Simulation summary

Within vdW-DF-C09, Cu4Zr2TeS5 (Cm, #8) (remark: doubtful: it includes the strain energy of another functional's geometry) is found to have an energy of mixing from Cu2ZrTe3 and Cu2ZrS3 in the C2/m structure of 21.44 meV/atom.